transition-state theory on optB88-vdW//r²SCAN+rVV10 gives (cyclopentadienyl)tris(dimethylamido)hafnium adsorbed on a full inhibitor layer of 1-octanethiol (bound by OctSH → C8H17S* + ½ H2; 6.1 per nm²), less one molecule per cell, on clean W(110) surface (1.48 nm² surface unit cell) (remark: not checked against measurements; with estimated vibrations) a log10(k_des/s⁻¹) for molecular desorption at 150 °C of 10.8 and a log10(k_des/s⁻¹) for molecular desorption at 250 °C of 12.4.